Simulation summary

MgZrSe2 (P63/mmc); r2SCAN; d_NN(Mg–Se): 2.69 Å; d_NN(Zr–Se): 2.77 Å
monoclinic thallium tin fluoride Tl₂SnF₄ (P2₁/m); r2SCAN; d_NN(Sn–F): 2.04 Å; d_NN(Tl–F): 2.52 Å